When Ti2GeO6 in #5 is calculated with PBE+U (remark: doubtful), the electron effective mass m* is 1.67 m0. We ran MACE-MPA-0 (machine-learned potential) on ordered Cu2MnSi0.5Ge0.5S4 in #6 and found that its average volume per atom is 19 Å3/atom. When Fe2CoNi in #123 is calculated with MEAM (force field) (remark: doubtful: the cell is unstable against strain in DFT), the G_H is 57.41 GPa, the E_Hill is 156.9 GPa, the C11 is 211.6 GPa, the C12 is 191.9 GPa, the C13 is 183.5 GPa and the C33 is 226.5 GPa. We ran PBE on Sr4PdPb in #31 and found that its average volume per atom is 37 Å3/atom. When a neutral Nb vacancy (V_Nb) (site 2 of 2) in HfNb3O8 in #166 (36-atom supercell, elemental reference states) is calculated with WC (remark: doubtful: it includes the strain energy of another functional's geometry), the E_f is 1.0 eV. When Li2SnN2(11-20) in #164 (6.5 Å thick) is calculated with r2SCAN, the surface formation energy is 1.5 J m⁻². We ran r2SCAN on a Sb atom occupying a S lattice site (Sb_S) (site 1 of 4) in Zn3S2Se in #8 (Sb doping level: 8.33%) and found that its lattice parameter along the a axis is 14.32 Å, its b lattice parameter is 3.914 Å, its c lattice constant is 9.363 Å, its mean dopant-site bond length (CN = 4) is 2.566 Å and its relative change in mean atomic volume is 2.268 %. When LaI (lanthanum monoiodide) in #194 is calculated with PET-OMat-S (machine-learned potential), the formation enthalpy is -1.2 eV per atom. When a sheet of MoSeTe in P-3m1 (1 layer) is calculated with HSE06@PBE, the computed bandgap energy is 1.8 eV. When Y3CdGaS7 in #173 is calculated with PBEsol, the crystal density is 4.553 g/cm3, the average nearest-neighbor distance is 2.494 Å, the lattice parameter along the a axis is 9.588 Å, the c lattice constant is 6.169 Å and the Ga–neighbour distance averaged over the 4 closest atoms is 2.272 Å. When InGaSbBi in #160 is calculated with PET-OMat-S (machine-learned potential) (remark: without LO-TO splitting), the highest phonon wavenumber at q = 0 (without LO–TO splitting) is 173 cm^-1. We ran PBEsol on a thin (100)-oriented layer of CoCu4 (~7 Å thick ({211} of the parent cubic lattice), outermost Cu replaced by Ru) and found that its magnetic moment is 0.4 μB per atom.